{"compound": "ReSTe", "space_group": "I-4m2", "system": "Ru substituting for Re, 1 in 8", "method": "r2SCAN", "substitutional energy [eV]": 0.61}
{"compound": "tellurobismuthite (bismuth telluride)", "system": "Sb substitutional on Te (Sb_Te) (3-fold site), substitution level 1/21", "method": "PET-OMAD-S+D3(BJ) (machine-learned potential)", "substitutional energy [eV]": 0.49}
{"compound": "IrZnF6", "space_group": "R-3", "system": "Nb substitutional on Ir (Nb_Ir), substitution level 1/4", "method": "r2SCAN+rVV10", "remark": "doubtful: it includes the strain energy of another functional's geometry", "substitutional energy [eV]": -9.13}
{"compound": "AlRuSr2O6", "space_group": "Fm-3m", "system": "La substitutional on Sr (La_Sr), substitution level 1/8", "method": "HSE06", "remark": "not the ground state; doubtful: it includes the strain energy of another functional's geometry", "substitutional energy [eV]": -2.19}
{"compound": "α-tin", "space_group": "Fd-3m", "system": "substitutional Hf impurity (Hf_Sn), substitution level 1/32", "method": "OFR2", "remark": "doubtful: it includes the strain energy of another functional's geometry", "substitutional energy [eV]": 1.96}
{"compound": "D024 TiPd3", "space_group": "P63/mmc", "system": "Na substituting for Ti (site 2 of 2), 1 in 12", "method": "PET-MAD-S 1.6 (machine-learned potential)", "substitutional energy [eV]": 1.14}
{"compound": "Sc6WSb2", "space_group": "P31m", "system": "Zr substituting for Sc (11-fold site), 1 in 18", "method": "PBEsol", "substitutional energy [eV]": 0.27}
{"compound": "Ir3RuSc4", "space_group": "I4/mmm", "system": "Nb substitutional on Sc (Nb_Sc), substitution level 1/16", "method": "PBEsol", "remark": "doubtful", "substitutional energy [eV]": 0.80}
{"compound": "InCuNi4", "space_group": "F-43m", "system": "Ag substitutional on Ni (Ag_Ni), substitution level 1/16", "method": "rSCAN", "remark": "not the ground state; doubtful: it includes the strain energy of another functional's geometry", "substitutional energy [eV]": 1.10}
{"compound": "Hf4GeC2P", "space_group": "P-6m2", "system": "B substitutional on C (B_C), substitution level 1/8", "method": "LDA", "remark": "doubtful: it includes the strain energy of another functional's geometry", "substitutional energy [eV]": 1.04}
{"compound": "ordered Cd0.25Zn0.75Te", "space_group": "R3m", "system": "Al substitutional on Cd (Al_Cd), substitution level 1/4", "method": "SevenNet-l3i5+D3(BJ) (machine-learned potential)", "substitutional energy [eV]": -0.35}
{"compound": "PtIrTiMg", "space_group": "I-4m2", "system": "Pd substitutional on Pt (Pd_Pt), substitution level 1/8", "method": "r2SCAN+rVV10", "substitutional energy [eV]": 0.68}